r²SCAN + SOC run on orthorhombic Ba2BiO5Rb (Immm, #71) finished: spin-splitting energy ΔE (VB) = 0.00 meV, valence-band spin-splitting strength αv = 0.00 eV Å, spin splitting ΔCB = 0.00 meV, spin-splitting coefficient α for conduction electrons = 0.00 eV Å
r²SCAN + SOC run on orthorhombic LiO6SbW (Pbcn, #60) finished: spin-splitting energy ΔE (VB) = 0.00 meV, valence-band spin-splitting strength αv = 0.00 eV Å, spin splitting ΔCB = 0.00 meV, spin-splitting coefficient α for conduction electrons = 0.00 eV Å
r²SCAN + SOC run on tetragonal BiCa2Cs2Sb (P4mm, #99) finished: spin-splitting energy ΔE (VB) = 0.00 meV, spin splitting ΔCB = 0.00 meV
r²SCAN + SOC run on triclinic Br6CuRb (P-1, #2) finished: spin-splitting energy ΔE (VB) = 0.00 meV, valence-band spin-splitting strength αv = 0.00 eV Å, spin splitting ΔCB = 0.00 meV, spin-splitting coefficient α for conduction electrons = 0.00 eV Å
r²SCAN + SOC run on rhombohedral B4BiGa3O12 (R32, #155) finished: spin-splitting energy ΔE (VB) = 0.00 meV, spin splitting ΔCB = 270 meV
r²SCAN + SOC run on triclinic C18H13BrSe (P-1, #2) finished: spin-splitting energy ΔE (VB) = 0.00 meV, valence-band spin-splitting strength αv = 0.00 eV Å, spin splitting ΔCB = 0.00 meV, spin-splitting coefficient α for conduction electrons = 0.00 eV Å
r²SCAN + SOC run on Sr2CaMoO6 (Pmmn) finished: spin-splitting energy ΔE (VB) = 0.00 meV, valence-band spin-splitting strength αv = 0.00 eV Å, spin splitting ΔCB = 0.00 meV, spin-splitting coefficient α for conduction electrons = 0.00 eV Å
r²SCAN + SOC run on triclinic C11H16ClNO3 (P-1, #2) finished: spin-splitting energy ΔE (VB) = 0.00 meV, valence-band spin-splitting strength αv = 0.00 eV Å, spin splitting ΔCB = 0.00 meV, spin-splitting coefficient α for conduction electrons = 0.00 eV Å
r²SCAN + SOC run on CaCr2O7 (P21) finished: spin-splitting energy ΔE (VB) = 0.00 meV, spin splitting ΔCB = 7 meV
r²SCAN + SOC run on monoclinic CeCsNaO3 (P21/m, #11) finished: spin-splitting energy ΔE (VB) = 0.00 meV, valence-band spin-splitting strength αv = 0.00 eV Å, spin splitting ΔCB = 0.00 meV, spin-splitting coefficient α for conduction electrons = 0.00 eV Å
r²SCAN + SOC run on tetragonal La2O5PtRa (P4/mbm, #127) finished: spin-splitting energy ΔE (VB) = 0.00 meV, valence-band spin-splitting strength αv = 0.00 eV Å, spin splitting ΔCB = 0.00 meV, spin-splitting coefficient α for conduction electrons = 0.00 eV Å
r²SCAN + SOC run on monoclinic C8H20I4N2Pb (P21/c, #14) finished: spin-splitting energy ΔE (VB) = 0.00 meV, valence-band spin-splitting strength αv = 0.00 eV Å, spin splitting ΔCB = 0.00 meV, spin-splitting coefficient α for conduction electrons = 0.00 eV Å
r²SCAN + SOC run on rhombohedral Al2Br8GaK (R-3, #148) finished: spin-splitting energy ΔE (VB) = 0.00 meV, valence-band spin-splitting strength αv = 0.00 eV Å, spin splitting ΔCB = 0.00 meV, spin-splitting coefficient α for conduction electrons = 0.00 eV Å
r²SCAN + SOC run on tetragonal Ba3Hf2O7 (I4/mmm, #139) finished: spin-splitting energy ΔE (VB) = 0.00 meV, valence-band spin-splitting strength αv = 0.00 eV Å, spin splitting ΔCB = 0.00 meV, spin-splitting coefficient α for conduction electrons = 0.00 eV Å
r²SCAN + SOC run on monoclinic CISr (C2/m, #12) finished: spin-splitting energy ΔE (VB) = 0.00 meV, valence-band spin-splitting strength αv = 0.00 eV Å, spin splitting ΔCB = 0.00 meV, spin-splitting coefficient α for conduction electrons = 0.00 eV Å
r²SCAN + SOC run on triclinic C14H14CdCl2N2O (P-1, #2) finished: spin-splitting energy ΔE (VB) = 0.00 meV, valence-band spin-splitting strength αv = 0.00 eV Å, spin splitting ΔCB = 0.00 meV, spin-splitting coefficient α for conduction electrons = 0.00 eV Å
r²SCAN + SOC run on monoclinic C24H34O6 (C2, #5) finished: spin-splitting energy ΔE (VB) = 0.00 meV, spin splitting ΔCB = 0.00 meV
r²SCAN + SOC run on rhombohedral Hg2ILiO6 (R-3, #148) finished: spin-splitting energy ΔE (VB) = 0.00 meV, valence-band spin-splitting strength αv = 0.00 eV Å, spin splitting ΔCB = 0.00 meV, spin-splitting coefficient α for conduction electrons = 0.00 eV Å
r²SCAN + SOC run on orthorhombic Cl4ORb2Se (Cmcm, #63) finished: spin-splitting energy ΔE (VB) = 0.00 meV, valence-band spin-splitting strength αv = 0.00 eV Å, spin splitting ΔCB = 0.00 meV, spin-splitting coefficient α for conduction electrons = 0.00 eV Å
r²SCAN + SOC run on trigonal BiCaCl6K (P-31c, #163) finished: spin-splitting energy ΔE (VB) = 0.00 meV, valence-band spin-splitting strength αv = 0.00 eV Å, spin splitting ΔCB = 0.00 meV, spin-splitting coefficient α for conduction electrons = 0.00 eV Å
r²SCAN + SOC run on orthorhombic Cl3LiZn (Cmc21, #36) finished: spin-splitting energy ΔE (VB) = 0.00 meV, spin splitting ΔCB = 0.00 meV
r²SCAN + SOC run on monoclinic CuInP2Sr (C2/m, #12) finished: spin-splitting energy ΔE (VB) = 0.00 meV, valence-band spin-splitting strength αv = 0.00 eV Å, spin splitting ΔCB = 0.00 meV, spin-splitting coefficient α for conduction electrons = 0.00 eV Å
r²SCAN + SOC run on Cs5CuP2 (P63/mmc) finished: spin-splitting energy ΔE (VB) = 0.00 meV, valence-band spin-splitting strength αv = 0.00 eV Å, spin splitting ΔCB = 0.00 meV, spin-splitting coefficient α for conduction electrons = 0.00 eV Å
r²SCAN + SOC run on trigonal As2Sr3 (P-3m1, #164) finished: spin-splitting energy ΔE (VB) = 0.00 meV, valence-band spin-splitting strength αv = 0.00 eV Å, spin splitting ΔCB = 0.00 meV, spin-splitting coefficient α for conduction electrons = 0.00 eV Å